Computed values

Ru(0001)-(2×2)-O (hcp hollow, 1/4 ML), band of the antisymmetric C-H stretch of CH3 bonded to Pt (6 modes per cell) at the reacting site after the step Pt(MeCp)Me3 → C9H15Pt* + H* (Pt(MeCp)Me3 dissociates at a C-H bond of the ring's methyl), supercell cross-section 1.0 nm² by rev-vdW-DF2 (remark: the product may have lower forms) -> average length of the bonds undergoing the stretching vibration 1.101 Å
α-cristobalite SiO2(101) with a single-silanol density of 4.9 nm⁻², band of the Si-O stretch of O bonded to Hf and Si (one mode per cell) at the reacting site after the step O-H* + HfCp(NMe2)3 → O-Hf(NMe2)3* + CpH, supercell cross-section 1.6 nm² by rev-vdW-DF2 (remark: the product may have lower forms) -> average length of the bonds undergoing the stretching vibration 1.604 Å
H/Si(111) (H-capped everywhere but the reacting site), band of the antisymmetric Si-H stretch of SiH2 bonded to two Si (one mode per cell) at the reacting site after the step Si2H6(g) → Si2H5* + H* (at two neighbouring top atoms (bare Si and bare Si)), supercell cross-section 1.2 nm² by rev-vdW-DF2 (remark: the product may have lower forms) -> average length of the bonds undergoing the stretching vibration 1.502 Å
hydroxylated (-111) surface of monoclinic HfO2 with 2.3 terminal OH/nm² and 2.3 bridging OH/nm², band of the Hf-O stretch of OH bonded to Hf (one mode per cell) at the reacting site before the step O-H* + Si2Cl6 → O-Si(SiCl3)Cl2* + HCl (SiCl3 = trichlorosilyl), supercell cross-section 1.3 nm² by rev-vdW-DF2 -> average length of the bonds undergoing the stretching vibration 2.050 Å
β-Si3N4(0001) functionalized with NH2 at 6.0/nm² and NH at 6.0/nm², band of the N-H stretch of NH bonded to two Si (one mode per cell) at the reacting site after the step N-H* + HfBr4 → N-HfBr3* + HBr, supercell cross-section 1.5 nm² by r²SCAN+rVV10 (remark: the product may have lower forms) -> average length of the bonds undergoing the stretching vibration 1.013 Å, Cartesian force constant of the bonded pair projected onto the bond axis 41.0 eV/Å²
hydroxylated α-Al2O3(0001), with 15.3 bridging OH per nm², band of the O-H stretch of OH bonded to two Al (one mode per cell) at the reacting site after the step O-SiMe3* + AlMe3 → O-AlMe2* + SiMe4 (earlier: SiMe3(NMe2) binds at O-H and loses NMe2 as HNMe2), 1.4 nm² cell by GGA-PBEsol (remark: the product may have lower forms) -> average length of the bonds undergoing the stretching vibration 0.968 Å
amorphous InGaZnO4 surface carrying 6.9 × 10¹⁴ OH/cm², band of the Ga-O stretch of O bonded to Ga and Ti (mixed with the Ti-O stretch of OH bonded to Ga and Ti; Ti-Cl stretch of Cl bonded to Ti; one mode per cell) at the reacting site after the step O-H* + TiCl4 → O-TiCl3* + HCl, supercell cross-section 1.2 nm² by GGA-PBEsol (remark: one small patch, and a learned potential made the glass; the product may have lower forms) -> average length of the bonds undergoing the stretching vibration 1.878 Å
clean Mo(110) surface, band of the C-H stretch of CH3 bonded to N (the higher in wavenumber of 2 such; 2 modes per cell) at the reacting site before the step NMe2* + H* → HNMe2 (earlier: HNMe2 dissociates at a bond to H), supercell cross-section 1.1 nm² by GGA-PBEsol -> average length of the bonds undergoing the stretching vibration 1.110 Å